monoclinic NbPtTe4 (niobium platinum telluride) (P2/m, no. 10); PBE+D3(BJ); formation energy per atom -0.24 eV/atom
hexagonal intermetallic FeCo2Pd (P-6m2, no. 187); DFT-PBEsol; atomic volume 11.8 Å^3/atom
SnGa4Se7 (Pc), +0.5% uniaxial strain along [001]; DFT-PBEsol; strain energy 0.069 meV per atom; uniaxial tensile stress (negative in compression) 0.234 GPa
monoclinic intermetallic Ni3Cu4 (C2/m, no. 12); MEAM (force field) (remark: without LO-TO splitting); highest phonon wavenumber at q = 0 (without LO–TO splitting) 270 cm^-1
tetragonal ordered CdTe0.5S0.5 (P-4m2, no. 115); Stillinger-Weber (force field) (remark: without LO-TO splitting); highest phonon wavenumber at q = 0 (without LO–TO splitting) 362 cm^-1
rhombohedral Hf3N2 (hafnium nitride) (R3m, no. 160), biaxial ε_∥ = -0.75%, (0001) plane; DFT-PBE; atomic volume 13.8 Å^3/atom
ThBi (Pm-3m), on the lattice of ThSb; PET-OMat-S (machine-learned potential) (remark: without LO-TO splitting); highest phonon wavenumber at q = 0 (without LO–TO splitting) 110 cm^-1
SnGeTe2 (Cm); PET-OMat-S (machine-learned potential); atomic volume 30.8 Å^3/atom
rhombohedral ordered Si0.5Ge0.5 (R3m, no. 160), biaxial ε_∥ = -0.5%, (0001) plane; DFT-PBEsol; strain energy 0.647 meV per atom; average of the two in-plane principal stresses (tension taken as positive) -0.979 GPa
rhombohedral In3Ga2PAs4 (R3m, no. 160); PET-OMat-S (machine-learned potential); shear modulus (VRH average) 29.23 GPa; isotropic Young's modulus in the Voigt–Reuss–Hill (VRH) scheme 74.10 GPa; stiffness matrix element C11 96.02 GPa; stiffness matrix element C12 32.82 GPa; stiffness matrix element C13 28.26 GPa; stiffness matrix element C33 107.8 GPa
tetragonal KLiSnN2 (potassium lithium tin nitride) (P-4m2, no. 115), biaxial ε_∥ = +0.5%, (100) plane; PET-OMat-S (machine-learned potential); min. optical phonon freq. at Γ (imag. as negative) 84.59 cm^-1
tetragonal SnSiTe (P4/nmm, no. 129), biaxial ε_∥ = +0.8%, (001) plane; rVV10; DOS within ~0.2 eV of E_F 0.483 states/eV per atom; average of the two in-plane principal stresses (tension taken as positive) 0.702 GPa